DFT (LDA) gives Ag(Pt) in PtAl2 in No. 139 (1-in-8 doping, with +1% equibiaxial strain parallel to (001)) (remark: doubtful: it includes the strain energy of another functional's geometry) a substitution energy of 2.3 eV.

DFT-PBEsol gives Ga3P2Sb in No. 156 a lattice constant a of 4.002 Å and a lattice constant c of 9.848 Å.

DFT-r2SCAN predicts that ThAl4C4 in No. 87 has a lattice constant a of 8.222 Å and a lattice constant c of 3.333 Å.

PBE+D3(BJ) predicts that Cd3Ga2GeO8 in No. 8 has a calculated band gap of 0.3 eV.